magnesium-doped c-GaN with a doping level of 10^15.2 cm⁻³, grown in 10^−1 bar of hydrogen at 800 °C (anion share 1) and post-annealed at 800 °C
functional: VASP (PBEsol with hybrid band edges)
remark: hydrogen from H2 or its compound with the anion, whichever gives it the lower chemical potential
thermal ionisation energy of the acceptor: 0.127 eV

crystal of Cu2O grown at anion share 1 and a temperature of 688 °C, with lithium doping of 10^17 per cm³
functional: VASP (PBEsol with hybrid band edges)
thermal ionisation energy of the acceptor: 0.145 eV
chemical-potential supersaturation: -0.667 eV

crystal of ZnO with lithium doping of 10^15 per cm³, thermally annealed at 800 °C following 1000 °C growth at anion share 0.8 under hydrogen at 10^0 bar
functional: HSE (33% exact exchange) with charged-cell correction
remark: hydrogen from H2 or its compound with the anion, whichever gives it the lower chemical potential
thermal ionisation energy of the acceptor: 0.499 eV

aluminum-doped 4H-SiC with a doping concentration of 10^18.3 cm⁻³, grown at 1350 °C, an anion share of 1 and a hydrogen pressure of 10^−1 bar
functional: HSE06 defect energies with charge correction
remark: hydrogen from H2 or its compound with the anion, whichever gives it the lower chemical potential
thermal ionisation energy of the acceptor: 0.213 eV

CuScO2 doped to 10^17.41 cm⁻³ with magnesium, grown at 490 °C in 10^0 bar of hydrogen with anion and copper shares of 0.42 and 0 respectively, and subsequently annealed at 490 °C
functional: HSE06 with PBEsol spin-orbit and vibrational shifts
remark: hydrogen from H2 or its compound with the anion, whichever gives it the lower chemical potential
thermal ionisation energy of the acceptor: 0.256 eV

(Ga, Sn)-codoped Ge (N_Ga = 10^20.44 cm⁻³, N_Sn = 10^20 cm⁻³, T_growth = 900 °C)
functional: HSE (25% exact exchange in Si, 33% in Ge)
thermal ionisation energy of the acceptor: 0.00983 eV

CuGaSe2, doped with 10^19 cm⁻³ N, grown at 850 °C with anion share 1 and copper share 1 and 10^0 bar of hydrogen
functional: VASP (PBEsol)
thermal ionisation energy of the acceptor: 0.0408 eV
log10(compensating charge concentration [cm^-3]): 19.69

silicon with boron and phosphorus concentrations of 10^19.9 and 10^16 cm⁻³ respectively, grown at 1200 °C under a hydrogen partial pressure of 10^−4 bar and post-annealed at 600 °C
functional: HSE (25% exact exchange in Si, 33% in Ge)
thermal ionisation energy of the acceptor: 0.0283 eV